First-principles data

low-cristobalite SiO$_{2}$(101) (single-silanol coverage: 4.9 nm⁻²), band of the O-H stretch of hydrogen-bonded OH bonded to Si (the lower in wavenumber of 2 such; one mode per cell) at the reacting site after the step O-H* + HfCp(NMe2)3 → O-Hf(C5H5)(NMe2)2* + HNMe2, 1.6 nm² cell by rev-vdW-DF2 (remark: not checked against measurements; the product may have lower forms) -> infrared intensity (per cell, field normal to the surface) 910 km/mol
formation of Mo(CO)* and CO* from Mo(CO)$_{2}$* on (10$\bar{1}$1)-oriented hexagonal MoSi$_{2}$ with a terminating Si layer by harmonic transition-state theory on r2SCAN+rVV10//rev-vdW-DF2 (remark: the same calculation in rev-vdW-DF2 missed its lab check on barriers; the surface itself rearranges; only an estimate, as no saddle converged) -> log10 of the forward rate constant in s⁻¹ (200 °C) 4.0, log10 of the forward rate constant in s⁻¹ (300 °C) 5.5, log10 of the forward rate constant in s⁻¹ (400 °C) 6.6
gaseous Al(allyl), name: (allyl)aluminium by ωB97M-V//ωB97X-D3(BJ) -> change in the cation's energy on relaxing from the neutral's geometry (the cation is rearranged) -0.63 eV
gas-phase reaction SiCl3(CH2CH2CH3) + Si(OOH)(OSiH3)3 → Si(OSiH3)3(OOSiCl2(CH2CH2CH3)) + HCl, second reactant: a molecular model of a hydroperoxide; surface modeled: silica by ωB97M-V//ωB97X-D3(BJ) (remark: not checked against measurements) -> reaction enthalpy at 298 K -15.6 kJ/mol, Gibbs energy of reaction at 100 °C and 1 bar 6.1 kJ/mol, Gibbs energy of reaction at 200 °C and 1 bar 12.7 kJ/mol, Gibbs energy of reaction at 300 °C and 1 bar 19.3 kJ/mol, Gibbs energy of reaction at 400 °C and 1 bar 26.0 kJ/mol
gaseous MgCl(OiPr), name: chloro(isopropoxo)magnesium by PBE0-D3(BJ)//ωB97X-D3(BJ) (remark: not checked against measurements) -> vertical ionization energy 9.43 eV, adiabatic ionization energy 8.95 eV, vertical electron affinity 0.30 eV, adiabatic electron affinity 0.86 eV, anion vertical detachment energy 1.71 eV
the reaction HF* → F* + H* on Si-terminated IrSi(011) (axes b < a < c) by rev-vdW-DF2 (remark: not checked against measurements) -> reaction energy (each species adsorbed separately) -1.66 eV
otherwise hydrogen-covered GaN(0001) surface, reaction NH3(g) + CH3* → NH2* + CH4(g) (exchange with a surface group; the molecule's H atom bonds to the surface group's C atom, and the rest of the molecule stays on the surface) at a surface Ga atom, H on three top atoms in four, a neighbouring Ga bears H, 1.05 nm² cell by ωB97M-V//r2SCAN+rVV10 (remark: not checked against measurements) -> activation barrier (from the adsorbed state) 1.68 eV, transition-state energy (relative to the separated reactants) -0.29 eV, reverse barrier (from the adsorbed products) 0.38 eV
silicon, substitutional Bi atom, in its lowest form at each charge by HSE06 hybrid DFT -> isotropic principal value of the elastic dipole (positive if it expands the crystal) (charge 0) 8.1 eV
O$_{3}$ on Rh(111) with 9.9 preadsorbed O atoms per nm², 1.01 nm² cell by rev-vdW-DF2 (remark: the layer rearranges into a higher form than its reference, and a lower one may exist; it may split as it lands; the search may have missed a lower arrangement of the layer) -> net Bader charge on the adsorbate -0.64 e, work function change on adsorption 0.22 eV, highest harmonic wavenumber of the adsorbate 794 cm-1
Si$_{2}$Cl$_{6}$ on Ir(111) precovered with 0.25 ML O in fcc sites, (2×2) cell, coverage 0.98 per nm², reacted: split into SiCl2 (on Ir and O), SiOCl3 (with O from the surface, on Ir) and Cl (on Ir), 1 Si-Si and 1 Si-Cl bonds opened by r2SCAN+rVV10 (remark: not checked against measurements; other products may be lower) -> reactive adsorption energy from the gas (negative if exothermic) -4.95 eV
amorphous 2:1:1 indium-gallium-zinc oxide, O atom (bonded to 3 In and 1 Zn; to 2 In and 1 Zn without the defect; 2.45 Å from the defect) at an O vacancy (charge +2; the missing O was bonded to 3 In and 1 Zn; nearest metals In at 2.4 Å, Zn at 2.5 Å, In at 2.6 Å, In at 2.6 Å and In at 3.4 Å) by r2SCAN meta-GGA (remark: not checked against measurements; a learned potential made the glass; without the cell's charged background, about 0.2 eV higher per unit of positive charge; with the core hole its sign may differ) -> initial-state O 1s binding-energy shift (relative to its element's mean in the defect-free film) 0.25 eV, initial-state O 1s binding-energy shift (relative to the same atom without the defect) 0.27 eV
freestanding Hf$_{0.5}$Zr$_{0.5}$O$_{2}$ membrane with (100) faces and 2 cation layers, derived from the centrosymmetric Pbcn polymorph, indexed on a 4.9 × 5.7 × 5.2 Å cell, Hf and Zr in alternate planes, bare by r2SCAN+rVV10 (remark: not checked against measurements; the film left that phase as it relaxed, and what it became depends on the search; the k-mesh can miss a band edge) -> ionisation energy (mean of both faces) 6.65 eV, electron affinity (mean of both faces) 1.97 eV, theoretical band gap (counting any surface states) 4.68 eV
the reaction CH3C(CH)(CH3)NH2* → CH3C(C)(CH3)NH2* + H* on Mo(110) by optB88-vdW//rev-vdW-DF2 (remark: not checked against measurements) -> reaction energy (each species adsorbed separately) -0.51 eV
Ti adatom on MnP-type NiSi(010), one per surface cell, 114 Å² surface cell by r2SCAN + Boltzmann transport (remark: this method missed its lab check on pure metals) -> diffuseness 1 - p of electron scattering (share of drift momentum lost, 0 if specular) 0.773, added resistivity times thickness per surface of a thick film (averaged over current directions) 16.77 μΩ cm nm, added resistivity times thickness per surface of a thick film (current along [100]) 12.98 μΩ cm nm, added resistivity times thickness per surface of a thick film (current along [001]) 20.56 μΩ cm nm, diffuse-scattering cross-section per defect 43.3 Å², rise in resistivity times thickness over the clean surface's, scaled to one defect per nm² 9.39 μΩ cm nm
tungsten disilicide (#139), H substituting for Si in an off-center position by r2SCAN meta-GGA (remark: not checked against measurements) -> formation energy relative to that of H's most stable site (extreme W-rich limit, where a native defect costs no energy) 0.00 eV, formation energy relative to that of H's most stable site (extreme Si-rich limit, where a native defect costs no energy) 2.05 eV, formation energy relative to that of H's most stable site (chemical potentials midway between their two extremes) 0.00 eV
MgF2 (P42/mnm), (100) surface, rutile-type structure, 18.4 Å slab, relaxed in the 1×1 cell, cut between atomic planes 0.49 Å apart, with F outermost on both sides by r2SCAN meta-GGA (remark: may be a surface state) -> depth of the highest filled level below the vacuum level 10 eV
third transition state in the aqueous cleavage of the Si-Si bond of SiH-Si across the dimer of a nine-atom cage cut from Si(100) and capped with H (a cluster model of silicon) by OH⁻, 3 further explicit waters, etchant at 1 mol/L, associative path; at this point: H transfer by B3LYP-D4/C-PCM -> Si-Si distance (bond to the leaving group) 3.952 Å, magnitude of the imaginary frequency 1295 cm-1
SiClI* → SiI* + Cl* step on the Si-terminated RhSi(011) slab (MnP prototype, axes b < a < c) by harmonic transition-state theory on RPBE//rev-vdW-DF2 -> log10 of the forward rate constant in s⁻¹ (200 °C) 9.7, log10 of the forward rate constant in s⁻¹ (300 °C) 10.2, log10 of the forward rate constant in s⁻¹ (400 °C) 10.6, log10 of the backward rate constant in s⁻¹ (300 °C, per site at unit coverages) 7.7
Σ33 (554)[1-10] symmetric tilt grain boundary in bcc Ta by r2SCAN meta-GGA -> shortest Ta-Ta distance 2.52 Å
C dangling-bond center (C occupying an outermost-layer Si site, three back bonds to C) near the interface in model 4 of SiO$_{2}$ on the (0001) and (000-1) faces of 4H-SiC, 0.9 Å into the 4H-SiC from interface 1, the Si face, (0001), of 4H-SiC against SiO2, total charge 0, reaction: C-H → bare C + H on a nearby anion by RPBE (remark: one path at one site in one model; the same calculation in HSE06 missed its lab check) -> forward barrier 3.82 eV
gaseous Ga(EtCp), name: (ethylcyclopentadienyl)gallium by ωB97M-V without VV10//ωB97X-D3(BJ) -> dipole moment 0.34 D
a free-standing (101) film of 12 cation layers cut from polar orthorhombic (Pca21) ZrO2, polar axis c, 1×2 cell, with 1 × (O²⁻ added on the positive face and O²⁻ taken off on the negative face) per 74 Å² cell by r2SCAN+rVV10 (remark: not checked against measurements) -> change from the bulk in the spacing between cation layers 7 and 8 (counted from the polarization's positive face) -0.3 %, change from the bulk in the spacing between cation layers 8 and 9 (counted from the polarization's positive face) 0.3 %, change from the bulk in the spacing between cation layers 9 and 10 (counted from the polarization's positive face) -0.4 %, change from the bulk in the spacing between cation layers 10 and 11 (counted from the polarization's positive face) 3.7 %, change from the bulk in the spacing between cation layers 11 and 12 (counted from the polarization's positive face) -8.2 %
calcium and hafnium co-doped AlN, hexagonal BN-like polymorph with planarity enforced, 8.33% and 8.33% of cation sites respectively, stress-free, one quasi-random Al40Ca4Hf4N48 cell by DFT (PBEsol) (remark: not checked against measurements) -> lattice constant a 3.390 Å, lattice constant c 4.282 Å
cobalt disilicide, open step edge parallel to [11$\bar{2}$] between (111) terraces, fluorite structure, unreconstructed, terrace ending in a whole Si-Co-Si layer, one layer high, from the vicinal (375) surface with terraces 9.4 Å wide, third lowest-energy edge termination in PBEsol at midway chemical potentials, whose least coordinated atom is Co with 4 neighbours, with 1 fewer Si atom per period than the crystal and its terraces would have by DFT (PBEsol) (remark: the same calculation in r2SCAN+rVV10 missed its lab check) -> step formation energy per period (chemical potentials midway between the pure elements' limits) 2204 meV, step formation energy per length (chemical potentials midway between the pure elements' limits) 338.6 meV/Å, step formation energy per period (Co-rich, at pure Co's chemical potential) 1766 meV, step formation energy per period (Si-rich, at pure Si's chemical potential) 2641 meV
clean (110) facet of W, inhibitor layer of 1,2,4-triazole (bound by triazole → C2H3N3*), 1.48 nm² cell, 0.7 molecules per nm² by r2SCAN+rVV10 (remark: sensitive to the site) -> fraction of the surface covered by the molecules' van der Waals spheres 0.18, diameter of the widest opening 9.0 Å, mean height of the molecules' top atoms above the surface 2.9 Å
amorphous InGaZnO$_{4}$, Zn atom (bonded to 4 O; to 5 O without the defect; 2.41 Å from the defect) at interstitial H (charge -1; as a hydroxyl; nearest metals Zn at 2.4 Å, Zn at 2.4 Å, Zn at 2.4 Å, Zn at 2.9 Å and Zn at 3.0 Å) by r2SCAN meta-GGA (remark: not checked against measurements; a learned potential made the glass; metals trap two of the electrons, and in HSE06 such forms are almost never as stable as charge +1; includes a lasting rearrangement of the glass; without the cell's charged background, about 0.2 eV higher per unit of positive charge; with the core hole its sign may differ) -> initial-state Zn 1s binding-energy shift (relative to its element's mean in the defect-free film) 0.00 eV, initial-state Zn 1s binding-energy shift (relative to the same atom without the defect) -0.17 eV
intermediate species in the vapor-phase ligand exchange of RhF$_{6}$ with SiH$_{2}$Cl$_{2}$ producing RhClF$_{5}$ and SiH$_{2}$ClF, quartet, whose only reacting bonds are the old Rh-F and the new Si-F, off the path by ωB97X-D3(BJ) -> Si-F distance (bond that the reaction forms) 1.67 Å, Si-F Mayer bond order (bond that the reaction forms) 0.79
aqueous oxidation of the Si-Si bond of SiH2-SiH2 in the ring SiH2(SiH2)3 (a cluster model of amorphous silicon) by H2O2, 3 further explicit waters, etchant at 1 mol/L, one-step oxidation by ωB97M-V/SMD//B3LYP-D4 (remark: this method missed its lab check) -> gas-phase electronic part of the Gibbs energy barrier at 25 °C 39.0 kJ/mol, continuum solvation part of the Gibbs energy barrier at 25 °C 28.6 kJ/mol, zero-point part of the Gibbs energy barrier at 25 °C -1.4 kJ/mol, thermal enthalpy part of the Gibbs energy barrier at 25 °C -0.2 kJ/mol, entropic (-TΔS) part of the Gibbs energy barrier at 25 °C 50.2 kJ/mol
CH$_{3}$NH$_{2}$ adsorbed on the Si-terminated TiSi(210) surface (b < c < a) by detailed balance with unit sticking on r2SCAN+rVV10//rev-vdW-DF2 (remark: the same calculation in rev-vdW-DF2 missed its lab check on binding energies) -> log10 of the desorption rate constant in s⁻¹ (200 °C) 1.8, log10 of the desorption rate constant in s⁻¹ (300 °C) 4.3, log10 of the desorption rate constant in s⁻¹ (400 °C) 6.0
bare Ru(0001), tricarbonyl(trimethylenemethane)ruthenium adsorbed on a full inhibitor layer of N,N-dimethylaniline (bound by PhNMe2 → C8H10N* + ½ H2; 1.9 per nm²), less one molecule per cell,, 1.57 nm² cell by r2SCAN+rVV10 (remark: not checked against measurements) -> molecular adsorption energy (negative if bound) -1.03 eV
amorphous HfO$_{2}$ with 6.7×10¹⁴ OH/cm², reaction Hf(NMe2)4 → HfC8H24N4(H)* (in which the surface's O-H bond parts, with what it took from the surface in brackets; Hf(NMe2)4 = tetrakis(dimethylamido)hafnium) at a full inhibitor layer of ethanol (bound by EtOH + OH* → C2H5O* + H2O; 5.9 per nm²), 1.19 nm² cell, gas at 10 Pa by transition-state theory on r2SCAN+rVV10 (remark: not checked against measurements; one patch of a glass that a learned potential made; with estimated vibrations) -> log10 of the prefactor of the reaction from the adsorbed state in s⁻¹ (250 °C) 9.9, log10 of the rate constant of the reaction from the adsorbed state in s⁻¹ (250 °C) -11.6
amorphous In-Ga-Zn oxide (In:Ga:Zn = 1:1:2), O atom (neighbours Zn at 1.83 Å (which has 3 O), Zn at 1.92 Å (4 O), In at 2.10 Å (4 O); 3.96 Å from the defect) at an O vacancy holding one H (charge -1; as H on metal; the missing O was bonded to 3 In and 1 Zn; nearest metals Zn at 1.9 Å, In at 2.2 Å, In at 2.6 Å, In at 3.1 Å and Zn at 3.7 Å) by r2SCAN ΔSCF (remark: not checked against measurements; a learned potential made the glass; metals trap two of the electrons, and in HSE06 such forms are almost never as stable as charge +1; includes a lasting rearrangement of the glass; without the cell's charged background, about 0.2 eV higher per unit of positive charge) -> core-level O 1s binding-energy shift (relative to its element's mean in the defect-free film) -0.98 eV